DFT results

| Crystal | Space group | Theory | net spin moment [μ_B/atom] |
|---|---|---|---|
| Zr3N3SF | R-3m, #166 | r²SCAN+rVV10 | 0.00 |
| Mg2SbN3 | P42/mnm, #136 | r²SCANh | 0.00 |
| Sr3FeOsO7 | I4mm, #107 | r²SCAN+U | 0.00 |
| YbPtGa2 | Cmcm, #63 | GGA-PBE | 0.00 |